DFT results

| Compound | Case | Theory | Remark | Result |
|---|---|---|---|---|
| amorphous SiO_x network with stoichiometry x = 1.75 (represented by Si40O70) | reaction Si-Si + HF → Si-F + H-Si of one molecule with one Si-Si bond, at one 2.35 Å bond picked for a low product, with the attacked Si bonded to 3 O and 1 Si, and the leaving Si to 3 O and 1 Si at angles of 106°, 111° and 113° to the bond | r2SCAN+rVV10 | the glass is a bond-switching model | ΔZPE of the pre-reaction complex (vs. free molecule + bare glass) 0.07 eV; ΔE_ZPE for the reaction (starting from the free gas and the empty glass) 0.07 eV |
| hydrogenated amorphous silicon carbonitride (SiCN:H) with 39% H (modelled as Si36N22C28H54) | reaction Si-C + NH3 → Si-NH2 + H-C of one molecule with one Si-C bond, at one 1.85 Å bond picked as typical, with the attacked Si bonded to 1 N and 3 C, and the leaving C to 1 H and 3 Si at angles of 104°, 111° and 116° to the bond | r2SCAN+rVV10 | the glass is a bond-switching model | ΔZPE of the pre-reaction complex (vs. free molecule + bare glass) 0.03 eV; transition-state ΔZPE with respect to the free molecule and the bare glass 0.02 eV |
| hydrogenated amorphous SiCN with 21 atomic percent hydrogen (simulated as Si46N32C26H28) | reaction Si-N + H2O → Si-OH + H-N of one molecule with one Si-N bond, one 1.84 Å bond picked for low TS energy and forming Si–N–Si angles of 84° and 132°, with 1 N and 3 C on the attacked Si and 3 Si on the leaving N | r2SCAN+rVV10 | the glass is a bond-switching model; this glass's gap and easiest reactions may be those of defects | ΔZPE of the pre-reaction complex (vs. free molecule + bare glass) 0.08 eV; transition-state ΔZPE with respect to the free molecule and the bare glass 0.03 eV; ΔE_ZPE for the reaction (starting from the free gas and the empty glass) 0.14 eV |
| hydrogenated amorphous silicon carbide (SiC:H) with 42% H (modelled as Si40C44H60) | reaction Si-H + NH3 → Si-NH2 + H2 of one molecule with one Si-H bond, at one 1.49 Å bond picked for a low transition state, with the attacked Si bonded to 1 H and 3 C, and the leaving H to 1 Si | r2SCAN+rVV10 | the glass is a bond-switching model | ΔZPE of the pre-reaction complex (vs. free molecule + bare glass) 0.05 eV; ZPE correction to the reaction energy (relative to the free gas and the empty glass, by-product removed to the gas phase) -0.17 eV |
| amorphous organosilicate dielectric (SiCOH) averaging 0.67 methyl groups per silicon atom (simulated as Si27C18O45H54) | reaction Si-CH3 + HF → Si-F + CH4 of one molecule with one Si-CH3 bond, for one representative 1.83 Å Si–C bond, attacked Si coordinated by 3 O and 1 C, leaving C by 3 H and 1 Si, at 108°, 111° and 113° to the breaking bond | r2SCAN+rVV10 | the glass is a bond-switching model | ΔZPE of the pre-reaction complex (vs. free molecule + bare glass) 0.07 eV; transition-state ΔZPE with respect to the free molecule and the bare glass -0.03 eV; ZPE correction to the reaction energy (relative to the free gas and the empty glass, by-product removed to the gas phase) 0.04 eV |
| glassy SiO2 | reaction Si-O + H2S → Si-SH + H-O of one molecule with one Si-O bond, attack on Si bonded to 4 O, cleaving one typical 1.62 Å bond to O that bridges 2 Si at 142° | r2SCAN+rVV10 | a learned potential made the glass | ΔZPE of the pre-reaction complex (vs. free molecule + bare glass) 0.07 eV; transition-state ΔZPE with respect to the free molecule and the bare glass 0.02 eV; ΔE_ZPE for the reaction (starting from the free gas and the empty glass) 0.14 eV |
| glassy GeS2 | reaction Ge-S + H2O → Ge-OH + H-S of one molecule with one Ge-S bond, attack on Ge bonded to 4 S, cleaving one typical 2.22 Å bond to S that bridges 2 Ge at 100° | r2SCAN+rVV10 | a learned potential made the glass | ΔZPE of the pre-reaction complex (vs. free molecule + bare glass) 0.08 eV; ΔE_ZPE for the reaction (starting from the free gas and the empty glass) 0.02 eV |
| amorphous Si28B24N54C8H10 cell representing SiBCN with 8 at.% H | reaction Si-N + H2O → Si-OH + H-N of one molecule with one Si-N bond, for cleavage of one 1.84 Å bond selected for a low transition-state energy, where the attacked Si has 4 N neighbors and the departing N has 3 Si neighbors, with angles of 108° and 129° to the bond at that N | r2SCAN+rVV10 | the glass is a bond-switching model; this glass's gap and easiest reactions may be those of defects | ΔZPE of the pre-reaction complex (vs. free molecule + bare glass) 0.09 eV; transition-state ΔZPE with respect to the free molecule and the bare glass 0.06 eV; ΔE_ZPE for the reaction (starting from the free gas and the empty glass) 0.14 eV |
| glassy Si4O5N2 | reaction Si-O + H2O → Si-OH + H-O of one molecule with one Si-O bond, one representative site, d(Si–O) = 1.62 Å, ∠Si–O–Si = 124°, attacked Si bound to 3 O + 1 N, leaving O to 2 Si | r2SCAN+rVV10 | a learned potential made the glass | ΔZPE of the pre-reaction complex (vs. free molecule + bare glass) 0.09 eV |
| amorphous SiO2 with one OH group to six Si (modelled as Si36O75H6) | reaction Si-OH + HCl → Si-Cl + H2O of one molecule with one Si-OH bond, at one 1.62 Å bond picked as typical, with the attacked Si bonded to 4 O, and the leaving O to 1 H and 1 Si at an angle of 122° to the bond | r2SCAN+rVV10 | the glass is a bond-switching model | ΔZPE of the pre-reaction complex (vs. free molecule + bare glass) 0.06 eV; ZPE correction to the reaction energy (relative to the free gas and the empty glass, by-product removed to the gas phase) 0.05 eV |
| amorphous SiO_x network with stoichiometry x = 1.5 (represented by Si44O66) | reaction Si-Si + HF → Si-F + H-Si of one molecule with one Si-Si bond, reaction at one typical bond 2.33 Å long, with 1 O and 3 Si around the attacked silicon and 3 O and 1 Si around the outgoing one, whose remaining bonds lie 105°, 110° and 115° from the reacting bond | r2SCAN+rVV10 | the glass is a bond-switching model | ΔZPE of the pre-reaction complex (vs. free molecule + bare glass) 0.08 eV; ΔE_ZPE for the reaction (starting from the free gas and the empty glass) 0.06 eV |
| SiN:H (Si-rich, amorphous, H content 13 at.%, model Si52N56H16) | reaction Si-N + H2O → Si-OH + H-N of one molecule with one Si-N bond, at one 1.73 Å bond picked as typical, with the attacked Si bonded to 1 H, 2 N and 1 Si, and the leaving N to 3 Si at angles of 108° and 127° to the bond | r2SCAN+rVV10 | the glass is a bond-switching model; other bonds change too | ΔZPE of the pre-reaction complex (vs. free molecule + bare glass) 0.12 eV |
| amorphous CaMgSi2O6 | reaction Mg-O + H2O → Mg-OH + H-O of one molecule with one Mg-O bond, at one 1.91 Å bond picked as typical, with the attacked Mg bonded to 4 O, and the leaving O to 1 Si, 1 Mg and 1 Ca at angles of 98° and 142° to the bond | r2SCAN+rVV10 | a learned potential made the glass; other bonds change too | ΔZPE of the pre-reaction complex (vs. free molecule + bare glass) 0.11 eV |
| H-free amorphous silicon oxycarbide with 9 at.% C (Si42C10O64 model) | reaction Si-O + H2 → Si-H + H-O of one molecule with one Si-O bond, single site chosen for low product energy, bond length: 1.68 Å, attacked Si coordination: 3 O + 1 C, leaving O coordination: 2 Si, bond angle at that O: 125° | r2SCAN+rVV10 | the glass is a bond-switching model | ΔZPE of the pre-reaction complex (vs. free molecule + bare glass) 0.03 eV; transition-state ΔZPE with respect to the free molecule and the bare glass 0.10 eV; ΔE_ZPE for the reaction (starting from the free gas and the empty glass) 0.25 eV |
| glassy Zr2Al2O7 | reaction Al-O + H2O → Al-OH + H-O of one molecule with one Al-O bond, single typical site, bond length 1.82 Å, target Al coordination: 5 O, leaving O coordination: 1 Al and 2 Zr, angles to the bond at O: 108°, 136° | r2SCAN+rVV10 | a learned potential made the glass; other bonds change too | ΔZPE of the pre-reaction complex (vs. free molecule + bare glass) 0.10 eV |
| OSG network (SiCOH) of composition Si22C22O33H66 with as many CH3 groups as silicon atoms | reaction Si-CH3 + H2 → Si-H + CH4 of one molecule with one Si-CH3 bond, for one representative 1.85 Å Si–C bond, attacked Si coordinated by 3 O and 1 C, leaving C by 3 H and 1 Si, at 110°, 111° and 112° to the breaking bond | r2SCAN+rVV10 | the glass is a bond-switching model | ΔZPE of the pre-reaction complex (vs. free molecule + bare glass) 0.07 eV; ZPE correction to the reaction energy (relative to the free gas and the empty glass, by-product removed to the gas phase) 0.19 eV |